DFT results

Compound & Space group & System & Functional & Theoretical smallest direct gap [eV] \\
\hline
trigonal ordered In0.25Al0.75N & P3m1, trigonal & at a pressure of 8 GPa & DFT-r2SCAN & 1.905 \\